DFT results

We ran harmonic transition-state theory on optB88-vdW//rev-vdW-DF2 on Ir(hfac)(CO)₂* → Ir(CF₃C(O)CC(CF₃)O)(CO)₂* + H* on Ir(211) at 7.7 CO per nm² precoverage (1.82 nm² cell, hfac: hexafluoroacetylacetonate) (remark: the same calculation in rev-vdW-DF2 missed its lab check on clean surfaces' barriers; it may split as it lands; may be too fast, as any rise to the separated fragments isn't counted) and found that its log10 k_fwd (s⁻¹) at 200 °C is -2.7, its log10 k_fwd (s⁻¹) at 300 °C is 0.1 and its log10 k_fwd (s⁻¹) at 400 °C is 2.1. We ran harmonic transition-state theory on optB88-vdW//rev-vdW-DF2 on loss of the cyclo-CCHCHCHCH ligand from Rh(cyclo-CCHCHCHCH)(C₂H₄)₂* to the Rh(111) surface, leaving Rh(C₂H₄)₂* (remark: the same calculation in rev-vdW-DF2 missed its lab check on barriers; an adsorbate's ring lies on the surface, and has nearly left its metal; the saddle has no imaginary mode on a rigid slab) and found that its log10 k_fwd (s⁻¹) at 200 °C is 7.9, its log10 k_fwd (s⁻¹) at 300 °C is 8.8 and its log10 k_fwd (s⁻¹) at 400 °C is 9.4. We ran harmonic transition-state theory on optB88-vdW//rev-vdW-DF2 on HCHO* → HCO* + H* on EtCp-precovered Mo(110) (2.3 EtCp/nm²) (simulation cell of 1.75 nm² in the surface plane) (remark: the same calculation in rev-vdW-DF2 missed its lab check on clean surfaces' barriers) and found that its log10 k_fwd (s⁻¹) at 200 °C is 6.8, its log10 k_fwd (s⁻¹) at 300 °C is 7.9, its log10 k_fwd (s⁻¹) at 400 °C is 8.7 and its log10 of the backward rate constant in site⁻¹ s⁻¹ at 300 °C and unit coverages is 4.2. When the reaction CH3CH(CH3)OH* → CH3C(CH3)OH* + H* on Ru(0001) precovered with 1.9 (Cp) per nm² (1.59 nm² cell) is calculated with harmonic transition-state theory on optB88-vdW//rev-vdW-DF2 (remark: the same calculation in rev-vdW-DF2 missed its lab check on clean surfaces' barriers; may be too fast, as any rise to the separated fragments isn't counted), the log10 k_fwd (s⁻¹) at 200 °C is 2.6, the log10 k_fwd (s⁻¹) at 300 °C is 4.3 and the log10 k_fwd (s⁻¹) at 400 °C is 5.5. We ran harmonic transition-state theory on RPBE//rev-vdW-DF2 on the reaction Cu(dmap)2* → Cu(dmap)* + dmap* on Al/Cu-terminated θ-CuAl2(101) (dmap: 1-dimethylamino-2-propoxide) (remark: a bond is so stretched that an adsorbate may be little more than its pieces; it probably has a faster way to split) and found that its log10 k_fwd (s⁻¹) at 200 °C is 8.9, its log10 k_fwd (s⁻¹) at 300 °C is 9.5 and its log10 k_fwd (s⁻¹) at 400 °C is 9.9.